r2SCAN meta-GGA gives orthorhombic platinum silicide (+1% [001] uniaxial strain) a longest distance from Si to its first shell of neighbours of 2.858 Å and a mean transverse strain of -0.331 %.